First-principles data

r²SCAN+rVV10 predicts that the reaction O-[C5H13O2Si]* + HfCp(NMe2)3 → O-Hf(C5H5)(NMe2)2* + [C5H13O2Si]NMe2 (HfCp(NMe2)3 = (cyclopentadienyl)tris(dimethylamido)hafnium) at a full inhibitor layer of trimethoxy(propyl)silane (bound by Si(nPr)(OMe)3 + H* → SiC5H13O2* + CH4O; 2.8 per nm²), less one molecule per cell, on amorphous SiO2 surface bearing 4.1 OH groups per nm² (supercell area of 1.45 nm²) (remark: not checked against measurements; one patch of a glass that a learned potential made; the slab has a lower form) has an energy change of reaction from isolated reactants to adsorbed products of 0.70 eV.

r²SCAN+rVV10//rev-vdW-DF2 predicts that the elementary step cyclo[C(C(CH3)2)CH(O)CHC(CH2)CHCH]* + O* -> cyclo[C(C(CH2)(CH3))CH(O)CHC(CH2)CHCH]* + OH* on the Ru(0001) surface (remark: not checked against measurements) has a ΔE_rxn (species adsorbed separately) of -0.08 eV.

RPBE//rev-vdW-DF2 gives SiH2(CH3)2(a) → SiH(CH3)2(a) + H(a) on the Mo(110) facet (remark: not checked against measurements) a ΔE_rxn (species adsorbed separately) of -0.30 eV.

rev-vdW-DF2 predicts that the reaction Ir(hfac)(CO)2* + O* → Ir(CF3C(O)CC(CF3)O)(CO)2* + OH* on Ir(211) (hfac: hexafluoroacetylacetonate) (remark: this method puts whole depositions too far uphill) has a ΔE_rxn (species adsorbed separately) of 0.16 eV.